Computed values

## Al<sub>5</sub>Ge<sub>3</sub> (space group No. 51)
DFT (r2SCAN) results
pressure coefficient of the highest zone-center phonon frequency: 6.82 cm⁻¹ per GPa
−∂ln ω/∂ln V of the highest-frequency phonon at Γ: 1.54
pressure derivative of the highest Raman-active phonon frequency: 6.82 cm⁻¹ per GPa
minimum Grüneisen parameter of zone-center modes above 50 cm⁻¹: -0.93
B (hydrostatic compression): 79 GPa
maximum zone-center phonon frequency without the nonanalytic correction: 349 1/cm

## CuGa<sub>2</sub>O<sub>4</sub> (space group No. 141)
r2SCAN+U results
pressure coefficient of the highest zone-center phonon frequency: 4.73 cm⁻¹ per GPa
−∂ln ω/∂ln V of the highest-frequency phonon at Γ: 1.24
pressure derivative of the highest Raman-active phonon frequency: 4.73 cm⁻¹ per GPa
minimum Grüneisen parameter of zone-center modes above 50 cm⁻¹: -0.60
B (hydrostatic compression): 183 GPa
maximum zone-center phonon frequency without the nonanalytic correction: 700 1/cm

## V5Ge3 (space group P63/mcm)
DFT (r2SCAN) results
pressure coefficient of the highest zone-center phonon frequency: 4.82 cm⁻¹ per GPa
−∂ln ω/∂ln V of the highest-frequency phonon at Γ: 1.69
pressure derivative of the highest Raman-active phonon frequency: 4.01 cm⁻¹ per GPa
B (hydrostatic compression): 121 GPa
maximum zone-center phonon frequency without the nonanalytic correction: 347 1/cm
upshift of the highest-wavenumber Raman line at 1% compressive linear strain: 14.6 1/cm